DFT results

According to DFT-PBEsol, La2NiO4 (space group I4/mmm) (+4.5% uniaxial strain along [001], other dimensions held) (remark: not the ground state) has a magnetic moment of 0.1 μB per atom. At the PET-OMat-S (machine-learned potential) level, CaCu4As2 (space group R-3m) (+2.4% shear strain between [11-20] and [1-100]) shows an E(ε) − E(0) of 1.273 meV per atom and a shear stress τ of 1.048 GPa. According to DFT-PBEsol, Ba2OsP2 (space group I4/mmm) (at 1 GPa) has a magnetic moment of 0.0 μB per atom. According to optB88-vdW, rhombohedral Sn3Ge3Pb2 (space group No. 160) has an average DOS within approximately ±0.2 eV of the Fermi level of 0.134 states/eV per atom. According to mBEEF, Sn3S2Te4 (space group P3m1) (+4.5% uniaxial strain along [11-20], other dimensions held) has an average DOS within approximately ±0.2 eV of the Fermi level of 0.228 states/eV per atom. According to PET-MAD-S 1.6+D3(BJ) (machine-learned potential), AuC2N3 (space group Cmcm) (remark: without LO-TO splitting) has a maximum zone-center phonon frequency (no LO-TO splitting) of 2373 cm^-1. According to DFT (r2SCAN), tetragonal Ta5V4Co (space group No. 123) has an average DOS within approximately ±0.2 eV of the Fermi level of 1.238 states/eV per atom. At the DFT-PBEsol level, tetragonal BeMnO2 (space group No. 122) (with the lattice vectors of BeMgO2) shows a Hill shear modulus of 61.77 GPa, a VRH-averaged elastic modulus E of 168.1 GPa, a C11 of 287.9 GPa, a C12 of 177.4 GPa, a C13 of 176.8 GPa and a C33 of 206.6 GPa.